Relaxed structures from a DFT study of N on O's site next to interstitial H in Al2O3 (C2/m); on the O site with 3 Al at a mean 1.83 Å

They can include metastable forms, forms that only their symmetry keeps from distorting, and reference structures, such as a clean host or a free molecule. Many lattices were held, and may come from another functional. Learned potentials proposed many of the starting structures, and made any amorphous part.

A supercell with the defect (76 Al, 1 H, 1 N and 113 O atoms, charge -1, net moment 1 μB), relaxed in HSE06:
191
Lattice="1.3533 11.64 -5.4554 -10.4556 5.82 -5.4297 3.1978 7.275 10.8979" pbc="T T T"
Al -8.436 14.553 -9.271
Al -8.431 17.465 -9.27
O -8.036 11.641 -7.572
O -8.044 14.541 -7.563
O -8.042 17.432 -7.562
Al -5.212 13.12 -7.055
Al -5.212 16.063 -7.052
O -4.281 11.656 -6.777
O -4.287 14.582 -6.769
Al -8.337 10.181 -6.439
Al -8.346 13.087 -6.427
Al -2.446 14.562 -6.445
Al -8.345 15.998 -6.424
O -6.507 10.188 -5.837
O -0.611 11.637 -5.831
O -6.505 13.098 -5.811
O -6.508 15.996 -5.802
O -6.522 18.866 -5.736
O -8.5 8.73 -5.096
O -2.59 10.185 -5.081
O -8.498 11.644 -5.076
O -2.591 13.101 -5.084
O -8.5 14.544 -5.064
O -2.597 16.006 -5.081
Al -6.648 5.812 -4.456
Al -0.756 10.185 -4.456
Al -6.644 11.65 -4.458
Al -0.762 13.092 -4.465
Al -6.657 8.731 -4.446
Al -6.658 14.552 -4.443
Al -6.661 17.466 -4.436
Al -6.682 20.367 -4.426
O 1.066 13.075 -4.18
O -4.803 8.73 -4.124
O 1.086 10.187 -4.134
O -4.797 11.646 -4.137
O -4.813 14.547 -4.118
O -4.815 17.454 -4.104
Al -3.883 7.271 -3.822
Al -3.878 10.187 -3.822
Al -3.876 13.096 -3.828
Al -3.883 16.003 -3.829
O -6.92 7.242 -3.362
O -6.922 10.221 -3.363
O -6.962 4.364 -3.308
O -1.056 8.729 -3.32
O -1.067 11.64 -3.326
O -6.959 13.097 -3.312
O -1.06 14.55 -3.325
O -6.966 16 -3.304
O -6.98 18.907 -3.275
O -6.981 21.826 -3.276
O -3.496 4.376 -2.12
O -3.414 7.265 -2.133
H -8.278 8.727 -2.087
O -3.411 10.195 -2.131
O -3.491 13.081 -2.119
O -3.486 15.993 -2.121
O -3.487 18.912 -2.127
Al -0.674 5.814 -1.609
Al -6.615 7.413 -1.61
Al -0.656 8.724 -1.614
Al -6.615 10.047 -1.612
Al -0.682 11.632 -1.612
Al -6.564 13.037 -1.6
Al -0.656 14.548 -1.614
Al -6.564 15.979 -1.599
Al -0.667 17.465 -1.606
Al -6.562 18.903 -1.584
Al -6.565 21.82 -1.584
O 0.272 4.361 -1.342
O -5.655 5.896 -1.32
O 0.268 7.266 -1.325
O -5.471 8.73 -1.262
O 0.264 10.182 -1.322
O -5.654 11.564 -1.321
O 0.252 13.081 -1.314
O -5.638 14.516 -1.312
O 0.255 16.012 -1.306
O -5.633 17.441 -1.303
O -5.631 20.363 -1.295
Al -3.814 5.844 -0.99
Al -3.714 8.729 -0.993
Al -3.815 11.615 -0.987
Al 2.1 13.077 -0.985
Al -3.796 14.535 -0.988
Al -3.792 17.455 -0.993
Al -3.791 20.369 -0.993
O -1.963 2.911 -0.377
O -1.961 5.814 -0.361
O -1.933 8.727 -0.351
O -1.958 11.644 -0.351
O -7.861 13.101 -0.35
O -1.959 14.548 -0.369
O -1.964 17.464 -0.365
O -7.876 10.231 -0.281
O -3.915 7.26 0.395
O -3.917 10.199 0.397
O 1.942 11.62 0.372
O -3.951 13.092 0.375
O 1.947 14.548 0.414
O -3.947 16.001 0.371
O -3.947 18.915 0.376
O -3.945 21.826 0.378
Al -2.118 4.373 0.99
Al -2.105 7.266 1.013
Al -2.109 10.194 1.014
Al -8.016 11.628 1.019
Al -2.112 13.092 0.993
Al -2.114 16.003 0.994
Al -2.117 18.918 1
O -0.286 4.382 1.28
O -0.265 7.27 1.328
O -6.18 8.728 1.349
O -0.271 10.183 1.335
O -6.17 11.643 1.349
O -0.276 13.096 1.337
O -6.173 14.55 1.332
O -0.28 16.007 1.334
O -6.172 17.46 1.33
O -0.277 18.918 1.326
O -6.173 20.371 1.336
Al 0.629 2.909 1.559
Al 0.674 5.811 1.615
Al -5.236 7.275 1.612
Al 0.666 8.727 1.614
Al -5.238 10.183 1.613
Al 0.661 11.641 1.618
Al -5.238 13.095 1.625
Al 0.655 14.552 1.631
Al -5.239 16.005 1.615
Al 0.657 17.461 1.614
Al -5.24 18.916 1.622
O -2.418 5.816 2.145
O -2.412 8.731 2.143
O -2.415 11.648 2.147
O -2.42 14.55 2.128
O -2.421 17.462 2.129
O -2.421 20.374 2.136
N 1.091 2.907 3.304
O 1.058 5.844 3.324
O 1.062 8.737 3.322
O -4.84 10.184 3.33
O 1.062 11.643 3.325
O -4.837 13.094 3.329
O 1.058 14.554 3.335
O -4.836 16.005 3.315
O 1.059 17.464 3.32
O 1.059 20.377 3.317
Al -2.018 8.736 3.849
Al -2.013 11.647 3.849
Al -2.014 14.557 3.833
Al -2.013 17.47 3.834
O -1.089 7.282 4.139
O -1.083 10.19 4.138
O -1.08 13.102 4.131
O -6.985 14.55 4.128
O -1.08 16.013 4.125
O -6.987 11.639 4.151
Al 0.749 4.377 4.471
Al 0.76 7.279 4.459
Al 0.761 10.187 4.456
Al -5.147 11.642 4.467
Al 0.76 13.099 4.462
Al -5.138 14.553 4.461
Al 0.758 16.01 4.463
Al 0.756 18.918 4.453
O -3.314 8.732 5.093
O 2.597 10.182 5.076
O -3.309 11.638 5.09
O 2.595 13.092 5.085
O -3.308 14.551 5.062
O 2.594 16.005 5.085
O 0.588 5.838 5.826
O 0.604 8.733 5.819
O 0.61 11.635 5.82
O -5.299 13.09 5.824
O 0.61 14.549 5.825
Al 2.443 8.721 6.435
Al 2.443 11.637 6.441
Al 2.438 14.548 6.447
Al -3.466 10.188 6.461
O -1.62 10.184 6.777
O -1.603 13.086 6.762
Al -0.688 8.729 7.065
Al -0.681 11.636 7.069
O 2.132 7.274 7.579
O 2.129 10.181 7.571
O 2.138 13.088 7.577
Al 2.535 7.273 9.285
Al 2.531 10.182 9.277
